Computed values

A neutral Au-on-Pd antisite (site 2 of 3) in Pd5AuAl6 [P2/m] (24-atom cell) was studied in optB88-vdW, where its electronic DOS in a window of about ±0.4 eV centered on the Fermi energy equals 0.253 states/eV per atom.